[r²SCAN] baddeleyite-type HfO2, (F_O–Mg_Hf) defect complex, -1 charge state, on the oxygen site with 3 hafnium neighbors between 2.04 and 2.14 Å (remark: such values missed their lab check, which had only other elements; the frozen core may make Hf's shifts 10 to 20% too large): initial-state ΔBE(Hf 4f) vs. defect-free crystal (single atom at r = 2.8 Å from defect center) = -0.03 eV, initial-state ΔBE(Hf 4f) vs. defect-free crystal (single atom at r = 3.1 Å from defect center) = 0.12 eV, initial-state ΔBE(Hf 4f) vs. defect-free crystal (single atom at r = 3.2 Å from defect center) = -0.38 eV, initial-state ΔBE(Hf 4f) vs. defect-free crystal (single atom at r = 3.4 Å from defect center) = -0.39 eV